| Formula | Symmetry | System | Method | Remark | Q with thermal equilibrium vacancies (Ni-rich limit) [eV] | Q with thermal equilibrium vacancies (Al-rich limit) [eV] |
|---|---|---|---|---|---|---|
| nickel monoaluminide (NiAl) | No. 221 | vacancy-assisted Mn migration, Al sublattice, paired with V_Al, rich limits at the elemental references or the onset of spontaneous vacancy formation, other compounds not considered | DFT (r2SCAN) | this method missed its lab check; diffusion in real samples may be far faster | 3.09 | 4.15 |